Q: What does EAM (force field) give for TiFe3Co2 in Cmmm?
A: The mean atomic volume is 12 Å^3/atom.